Calculated properties

When the dissociation of IrH(CO)2⁻ into Ir(CO)2 and H⁻ in the gas phase is calculated with ωB97M-V//ωB97X-D3(BJ) (remark: not checked against measurements; includes a large, rough spin-orbit shift), the dissociation energy at 0 K is 3.49 eV. When substitutional Y on the Al site at the 180° domain wall lying in the (11-20) plane of wurtzite AlN (the armchair inversion boundary, charge 0, one defect per 107 Å² of wall, wall moving held flat) is calculated with LDA on r2SCAN+rVV10 geometries (remark: not checked against measurements), the migration barrier for the domain-wall step through the defect, easier direction is 1.740 eV, the barrier to the wall stepping through the defect in the less favorable direction is 1.740 eV, the Ea for domain-wall motion past the defect (overall, easy direction) is 2.040 eV, the overall activation energy for the domain wall to cross the defect, harder direction is 2.040 eV and the clean-wall barrier for an equal wall area is 1.946 eV. When a Zn atom (bonded to 4 O; 3.63 Å from the defect) at interstitial H (charge -1; as a hydroxyl; nearest metals Ga at 2.5 Å, Zn at 2.8 Å, In at 2.9 Å, Ga at 3.0 Å and Zn at 3.3 Å) in a-InGaZnO (In:Ga:Zn = 1:1:2) is calculated with r2SCAN meta-GGA (remark: such values missed their lab check; a learned potential made the glass; metals trap two of the electrons, and in HSE06 such forms are almost never as stable as charge +1; includes a lasting rearrangement of the glass), the ⁶⁷Zn quadrupolar coupling constant C_Q is 26.5 MHz and the asymmetry parameter η of the electric field gradient tensor is 0.83. When h-BN-like Al0.75Sc0.25N with 8.33% B substitution on the cation sublattice, layers constrained to be planar (clamped to the wurtzite phase's (0001) plane at 0% biaxial strain, one quasi-random Al32Sc12B4N48 cell) is calculated with HSE06 on r2SCAN+rVV10 geometries (remark: this method missed its lab check), the computed VBM–CBM gap (counting any defect levels) is 2.98 eV. When the chromium–vacancy pair (V_Rh–Cr_Rh) in fcc Rh (in the lowest form on its migration path) is calculated with DFT (PBEsol) (remark: this method missed its lab check), the Ω_rel is -6.6 Å3. We ran HSE06 on r2SCAN geometries on an O atom (neighbours Ga at 1.84 Å (which has 4 O), In at 2.05 Å (3 O), In at 2.19 Å (5 O); 1.9 Å from the defect) at an O vacancy holding one H (charge 0; as H on metal; the missing O was bonded to 3 In and 1 Ga; nearest metals In at 1.6 Å, Ga at 2.2 Å, In at 2.3 Å, In at 3.3 Å and Ga at 3.6 Å) in amorphous In-Ga-O with In:Ga = 1:1 (remark: a learned potential made the glass; this form is never the stable one in HSE06) and found that its Ns↑ − Ns↓ in the atom's PAW sphere is 0.005 electrons and its p-projected spin density integrated over the atomic PAW sphere is 0.073 electrons. We ran HSE06 ΔSCF on r2SCAN+rVV10 geometries on a surface Zn atom (bonded to 5 O; 1.1 Å below the adsorbate-free surface's top heavy atom; one of 2 alike) beside intact adsorbed aniline on hydroxylated (0001) surface of wurtzite ZnO with 5.6 bridging OH groups per nm² (coverage 0.92 per nm²) (remark: the slab has an unscreened polarization field; the slab's own field lowers the top's lines by roughly 0.2 eV against the substrate's; a bond of the surface opens) and found that its EB(Zn 2p3/2) − EB(substrate Zn 2p3/2) is 0.01 eV. We ran scalar-relativistic LDA on an isolated neutral Sn–Ba atom pair (lowest electronic state found, relative to the separate atoms) (remark: not checked against measurements) and found that its potential energy of interaction with the atoms 0.35 Å apart is 9947.2 eV, its potential energy of interaction with the atoms 0.4 Å apart is 6954.2 eV, its potential energy of interaction with the atoms 0.45 Å apart is 4984.8 eV, its potential energy of interaction with the atoms 0.5 Å apart is 3667.3 eV, its potential energy of interaction with the atoms 0.6 Å apart is 2031.3 eV and its potential energy of interaction with the atoms 0.7 Å apart is 1203.9 eV.